First-principles data

r2SCAN+D3(BJ) run on In3AlAs4 [Amm2], neutral In-on-Al antisite, 32-atom cell, from the pure elements finished: formation energy = 0.33 eV
r2SCAN+D3(BJ) run on K₂RuBr₆ [C2/m], (001) surface plane, 11.8 Å film finished: theoretical energy band gap = 0.28 eV
PBEsol run on PbAl2ZrO6 [P-3m1], (10-10) surface, 9.0 Å film finished: VBM depth below vacuum = 4.64 eV
optB88-vdW run on LaPS [Pnma] finished: theoretical widest band gap in the vicinity of the Fermi level = 0.355 eV, theoretical HOMO-LUMO gap = 0.355 eV